Calculated properties

Ta5Au6C4 (P-3m1, no. 164) was studied in r2SCAN meta-GGA, where its magnetic moment per atom equals 0.00 μ_B/atom.
Within r2SCAN meta-GGA, TaPt (P4/nmm, no. 129) is found to have a magnetic moment per atom of 0.00 μ_B/atom.
Zn(N3)2 (C2, no. 5) was studied in HSE06 hybrid DFT, where its magnetic moment per atom equals 0.00 μ_B/atom.
Within DFT (PBEsol), Cs2La3Th3Ge5Se7 (P1) is found to have a magnetic moment per atom of 0.00 μ_B/atom.
SrCu2O4 (P4/mnc, no. 128) was studied in HSE06 hybrid DFT, where its magnetic moment per atom equals 0.00 μ_B/atom.
LaNb3O9 (P2_12_12_1, no. 19) was studied in r2SCAN meta-GGA, where its magnetic moment per atom equals 0.00 μ_B/atom.
Al3VO6 (R3, no. 146) was studied in HSE06 hybrid DFT, where its magnetic moment per atom equals 0.00 μ_B/atom.
Within r2SCAN+rVV10, TlPo2 (Pnnm) is found to have a magnetic moment per atom of 0.00 μ_B/atom.
BaSr2Fe2N4 (Pnnm, no. 58) was studied in r2SCAN meta-GGA, where its magnetic moment per atom equals 0.00 μ_B/atom.
Within r2SCAN meta-GGA, CdCN2 (I-42d, no. 122) is found to have a magnetic moment per atom of 0.00 μ_B/atom.
Ag2Au4Ga3Al3O12 (C2/m, no. 12) was studied in HSE06 hybrid DFT, where its magnetic moment per atom equals 0.00 μ_B/atom.
Th2Tc2CoNiSi4 (Ibam, no. 72) was studied in r2SCAN meta-GGA, where its magnetic moment per atom equals 0.00 μ_B/atom.
B2TeF6 (P2_1, no. 4) was studied in r2SCAN+rVV10, where its magnetic moment per atom equals 0.00 μ_B/atom.
NaPtGa2 (Cmcm, no. 63) was studied in r2SCAN+rVV10, where its magnetic moment per atom equals 0.00 μ_B/atom.
BaS (P6_3/mmc, no. 194) was studied in r2SCAN meta-GGA, where its magnetic moment per atom equals 0.00 μ_B/atom.
CoP (Pbca, no. 61) was studied in r2SCAN meta-GGA, where its magnetic moment per atom equals 0.00 μ_B/atom.